First-principles data

Within DFT (LDA), the GaSb(11-20) surface (R-3m) (8.7 Å film) is found to have an electron affinity of 4.3 eV. As measured, GaSb (zinc blende, F-43m) has an electron affinity of 4.06 eV.
Within SevenNet-l3i5+D3(BJ) (machine-learned potential), TiP2O6F2 (P-3) is found to have an elastic constant C44 of 18.42 GPa and a Poisson's ratio (Hill average) of 0.143.
Bi2MgBa2 (Ibam) was studied in DFT (PBEsol), where its volume equals 39 Å³/atom.
Within hybrid DFT (HSE06), the CaCsI3(10-10) surface (R-3c) (7.5 Å film) is found to have an electron affinity of 2.0 eV.
Within DFT (PBEsol), the (110) surface of CoPt2 (I4/mmm) (5.7 Å film) is found to have a work function of 5.4 eV.
Within DFT (PBEsol), ScTaO4 (Pnc2) is found to have a calculated band gap of 3.5 eV.
Within hybrid DFT (HSE06), a Re atom occupying a Te lattice site (Re_Te) (site 1 of 3) in monoclinic As2Te3 (1 in 18) (remark: doubtful: it includes the strain energy of another functional's geometry) is found to have a substitution energy of 3.1 eV.
Within DFT (r2SCAN), an O atom occupying a C lattice site (O_C) (site 2 of 5) in 15R-SiC (1 in 35) is found to have a calculated widest gap near the Fermi level of 2.144 eV and a calculated gap between filled and empty levels of 0.000 eV. In experiments on undoped SiC (15R, R3m), the band gap is 2.99 eV (4.2 K).